Within DFT-LDA, rutile TiO<sub>2</sub> ((001) film strained 25% of the way to the lattice of IrO2, space group P42/mnm, the ideal rutile cell's axes a ≤ b) (remark: not checked against measurements) is found to have a lattice constant a of 4.524 Å, a lattice constant b of 4.524 Å, a lattice constant c of 2.931 Å and a volume per formula unit of 29.99 Å³.
The Ce<sub>Si</sub> defect in alpha-quartz SiO<sub>2</sub> [P3<sub>2</sub>21] was studied in DD-RSH-CAM (remark: a further charge may be stable; not checked against measurements), where its lowest stable charge equals -3 e.
Hydrogen atoms randomly occupying carbon lattice sites in WC [P-6m2] (5.9 per 100 lattice sites, or 12% of the C sites) was studied in r²SCAN on PBEsol geometries, where its rough share of the projected density of states at the Fermi level (on W) equals 94 %, its rough share of the projected density of states at the Fermi level (on C) equals 5 % and its rough share of the projected density of states at the Fermi level (on H) equals 0.0 %.
conversion of the ring species cyclo[CH(CH<sub>3</sub>)CH<sub>2</sub>CH<sub>2</sub>CH<sub>2</sub>CH<sub>2</sub>]* to cyclo[C(CH<sub>3</sub>)CH<sub>2</sub>CH<sub>2</sub>CH<sub>2</sub>CH<sub>2</sub>]* with release of H* onto Ir(211) was studied in RPBE//rev-vdW-DF2, where its energy of the transition state relative to the gas-phase reactant equals 0.97 eV.
A C atom (in C7H11HfN; bonded to 3 H and N; one of 2 alike) of the adsorbed product of the step O-H* + O-Hf(C5H5)(NMe2)2* → (O)2Hf(C5H5)(NMe2)* + HNMe2 (earlier: HfCp(NMe2)3 binds at O-H and loses NMe2 as HNMe2) on hydroxylated monoclinic HfO2(-111), with 2.3 terminal OH and 2.3 bridging OH per nm² (coverage 0.76 per nm²) was studied in HSE06 ΔSCF on r²SCAN+rVV10 geometries (remark: not checked against measurements; the product may have lower forms), where its core-level C 1s binding-energy shift (relative to C bonded to 3 H and N in gaseous HfCp(NMe2)3) equals -0.36 eV.
adsorbed SiCl<sub>4</sub> on hydroxylated anatase-TiO<sub>2</sub>(001), 4.7 terminal OH/nm² (coverage 0.78 per nm², intact) was studied in r²SCAN+rVV10 (remark: not checked against measurements; the real surface's reconstruction is left out), where its adsorption energy (negative if bound) equals -0.75 eV.
Within rev-vdW-DF2, SiFI₃(ads) → SiI₃(ads) + F(ads) on Si-terminated IrSi(011) (axes b < a < c) (remark: this method missed its lab check; the path may rise further; only an estimate, as no saddle converged) is found to have an activation barrier from the adsorbed reactant of 0.14 eV and an energy of the transition state relative to the gas-phase reactant of -0.69 eV.
One Ar atom in amorphous SiOₓ with x = 1.75 (modelled as Si40O70) (at one cell's bottleneck, in a ring of 7 Si and 6 O atoms, centred 2.44 Å from the nearest atom of the undisturbed glass, closest contact Ar to O 2.71 Å, at the transition state) was studied in r²SCAN+rVV10 (remark: the glass is a bond-switching model), where its Bader charge of Ar equals -0.01 e, its largest displacement of an atom of the glass equals 0.28 Å and its strain energy of the glass equals 0.21 eV.
Within DFT (PBEsol), the band of the bend of SiH bonded to B and two Si (mixed with the rock of BH2 bonded to two Si; the higher in wavenumber of 2 such; one mode per cell) at the reacting site after the step BH3(g) + H* → BH2* + H2(g) (at a surface Si atom) on H-covered Si(001)-2×1 (2.4 nm² cell) (remark: not checked against measurements; the product may have lower forms; rough, from few k-points) is found to have an infrared intensity (per cell, summed over both in-plane directions) of 740 km/mol.
Within r²SCAN+rVV10, the reaction Cl* + H* → HCl(g) (recombinative desorption) at the two atoms of one dimer (Si-Cl and Si-H) on H-terminated Si(001)-(2×1) apart from the reaction site, with one Sb atom in the nearest equivalent top-layer site not bonded to the reaction site (no H on Sb, 2.36 nm² cell) (remark: not checked against measurements) is found to have a reaction energy (to the separated products) of 3.07 eV, a reaction energy (to the adsorbed products, before desorption) of 2.77 eV and a desorption energy of the gaseous product of 0.31 eV.
the aqueous cleavage of the Si-N bond of Si(OH)3-NHCH3 (a cluster model of SiCN) by acid hydrolysis with H3O⁺ (3 further explicit waters, etchant at 1 mol/L, associative path) was studied in r²SCAN-D4/SMD//B3LYP-D4 (remark: this method missed its lab check; the change with temperature is unreliable; ωB97M-V's Si-N barriers are far below those from measured etch rates), where its log10 of the Eyring rate per bond in s⁻¹ (80 °C, 1 mol/L of etchant) equals 8.3 and its log10 of the Eyring rate per bond in s⁻¹ (160 °C, 1 mol/L of etchant) equals 9.0.
Within DFT (r2SCAN), a Zn atom (bonded to 3 O; 2.83 Å from the defect) at an O vacancy (charge +2; the missing O was bonded to 1 In and 2 Zn; nearest metals In at 2.3 Å, Zn at 2.5 Å, Zn at 2.8 Å, Ga at 3.2 Å and Ga at 3.4 Å) in underdense amorphous InGaZnO<sub>4</sub> of density 4.75 g/cm³ (remark: such values missed their lab check; a learned potential made the glass; the sign means little, as η is near 1) is found to have a quadrupole coupling C_Q of ⁶⁷Zn of 44.9 MHz and a field-gradient asymmetry η of 0.93.